Within HSE06, H replacing O in wurtzite beryllium oxide (q = -1, H displaced from the lattice site on relaxation, similar to a vacancy–interstitial complex) is found to have an on-site IFC of H (softest axis) of 7.9 eV/Å², an intermediate principal on-site spring constant k_mid of hydrogen of 10.3 eV/Å² and a largest eigenvalue of the on-site force-constant matrix of H of 20.7 eV/Å².
The H interstitial in boron nitride (space group No. 216) (defect charge of +1) was studied in PBEsol (remark: from a small supercell, whose images affect the defect strongly; rough, as an atom is too loosely held to be harmonic), where its on-site IFC of H (softest axis) equals 1.8 eV/Å², its intermediate principal on-site spring constant k_mid of hydrogen equals 8.2 eV/Å² and its largest eigenvalue of the on-site force-constant matrix of H equals 33.2 eV/Å².
The H interstitial in zinc-blende aluminum arsenide (space group No. 216) (defect charge of +1) was studied in HSE06 (remark: rough, as an atom is too loosely held to be harmonic), where its on-site IFC of H (softest axis) equals 0.3 eV/Å², its intermediate principal on-site spring constant k_mid of hydrogen equals 0.3 eV/Å² and its largest eigenvalue of the on-site force-constant matrix of H equals 16.9 eV/Å².